First-principles data

Y6GaAs2Se3 in C2/m / DFT-r2SCAN / ⟨ε2^inter⟩ (800–2500 nm) 12
LaHfGe3 in P63/mmc / DFT-r2SCAN / ⟨ε2^inter⟩ (800–2500 nm) 29
Ag5AuZn6 in Cmmm / DFT-r2SCAN / ⟨ε2^inter⟩ (800–2500 nm) 7.1
Zr2NiAl2 in C2/c / DFT-r2SCAN / ⟨ε2^inter⟩ (800–2500 nm) 39
Sc2RhGe3 in Cm / DFT-r2SCAN / ⟨ε2^inter⟩ (800–2500 nm) 46
TiZn2Si in P4/mmm / DFT-r2SCAN / ⟨ε2^inter⟩ (800–2500 nm) 17
Ti3Co2Zn in P4/mmm / DFT-r2SCAN / ⟨ε2^inter⟩ (800–2500 nm) 35
RhPd3Si2 in Pmc21 / DFT-r2SCAN / ⟨ε2^inter⟩ (800–2500 nm) 29